Computed values

1. Cd3MgZn2O6 (P31m), (10-10) surface, 10.1 Å film: r2SCAN meta-GGA calculated smallest direct gap 1.315 eV
2. MgB₂TiO₆ (R3̄), Ag substitutional on Mg, substituted fraction x = 1/4: DFT (PBE) substitution energy 6.4 eV
3. Zr₂N(100) (P4₂/mnm), film 5.4 angstroms in thickness: DFT (PBE) (remark: doubtful: it includes the strain energy of another functional's geometry) surface energy 2.3 J/m²
4. CdPbSSe (R3m), neutral S vacancy, 28-atom cell, from the pure elements: TPSS (remark: doubtful: it includes the strain energy of another functional's geometry) formation energy 2.2 eV
5. Ge5C (P-1), neutral C vacancy, 24-atom cell: PBE+rVV10L density of states within about 0.4 eV of the Fermi level 0.198 states/eV per atom
6. ordered Hf₀.₅Ti₀.₅O₂ (P2/c): DFT (PBEsol) density 6.333 g/cm³, mean distance to the nearest neighbour 1.949 Å, lattice constant a 5.480 Å, lattice constant b 5.493 Å, lattice constant c 5.739 Å, β of the conventional cell 118.2 ° [experiment: Hf0.5Ti0.5O2 (Pbcn): density 7.21 g/cm³]
7. beta-trigermanium tetranitride(0001), film 7.8 angstroms in thickness: DFT (PBE) ionization potential 5.9 eV
8. copper(111), film 16.5 angstroms in thickness: DFT (PBEsol) work function 4.9 eV [experiment: work function 4.89 eV (fcc, single crystal, (111) face)]